First-principles data

crystal  symmetry  system  functional  result
Ca3MgO4  Pmmm  (010) surface, terminated by Ca2O2 over CaMgO2, from the bulk band edges  r2SCAN  electron affinity -0.56 eV
InGa2As3  Cc  Mg on Ga's site, site 4a at 0.5 0.25 -0.0, in the growth that favours it most  r2SCAN+rVV10 with HSE06 band edges  defect formation energy at mid-gap 0.42 eV